TiP2O6F2 in P-3m1, sheet, 1 layer by rVV10 -> electron effective mass 0.99 m₀
Zn3Sn5O8 in P4mm, #99 by r2SCAN+rVV10 -> volume per atom 16.3 Å^3/atom